Formula & Symmetry & Case & Method & Remark & Minimum Ru–S interatomic distance in charge state 0 [Å] & Displacement of Ru from the lattice site in charge state 0 [Å] \\
\hline
zinc-blende CdS & F-43m & Ru on Cd's site & r2SCAN & this charge state isn't settled & 2.44 & 0.02 \\